[r²SCAN] Zr-Au-Ag compound Zr₂AuAg (P4/mmm), neutral C interstitial, 32-atom cell: largest shift of a host atom = 0.190 Å
[r²SCAN] Ta-Ni-Al compound Ta₂NiAl₃ (P6₃/mmc), (101̄0) surface plane, 13.2 Å film: mean distance to the nearest neighbour = 2.574 Å, distance between the film's outermost nuclei = 12.04 Å, shortest distance between two atoms = 2.433 Å
[BEEF-vdW] FeAl₆Si₂ (iron aluminum silicide) (P6̄2m), (101̄0) surface plane, 11.5 Å film: density of states within about 0.2 eV of the Fermi level = 0.273 states/eV per atom
[r²SCAN] ZnTiN₂ (zinc titanium nitride) (I4̄2d), neutral Ti on the Zn site, 40-atom cell: mean outward shift of the defect site's first shell of neighbours = -0.092 Å, largest shift of a host atom = 0.095 Å
[r²SCAN] Si2GeSn (R-3m), In substituting for Si (next to 1 Si and 3 Sn), 1 in 16: lattice constant a = 4.093 Å, lattice constant c = 40.76 Å, mean distance from the doped site to its 4 nearest neighbours = 2.652 Å, change in volume per atom = 1.482 %
[GGA-PBEsol] Yb₅Si₃ (ytterbium silicide) (P6₃/mcm) (remark: without LO-TO splitting): top optical phonon = 257 cm-1
[r²SCAN] AgFeO₂ (silver iron oxide), (001) slab, about 10 Å thick (on the ordered crystal's own axes), with Cu for the outermost Ag: density of states within about 0.2 eV of the Fermi level = 0.383 states/eV per atom, spin polarisation near the Fermi level = 27.03 %, largest spin moment on one atom = 3.870 μB
[HSE] HfPd6Zn5 (Cmmm), (010) surface, 18.1 Å film (remark: doubtful: it includes the strain energy of another functional's geometry): surface energy = 1.4 J/m2
[r²SCAN+rVV10] Ti2VC (P63/mmc), (11-20) surface, 7.3 Å film: surface energy = 2.4 J/m2
[HSE] Ti-Ir-Cu-Al compound TiIrCuAl (F4̄3m), (110) surface plane, 6.4 Å film: work function = 4.3 eV
[PET-OMAD-S (machine-learned potential)] LiScPdSn (F-43m), (110) surface, 9.1 Å film: surface energy = 1.2 J/m2
[HISS] InGaAl₃Sb₅ (indium gallium aluminum antimonide) (R3m), (112̄0) surface plane, 6.6 Å film: calculated smallest direct gap = 0.958 eV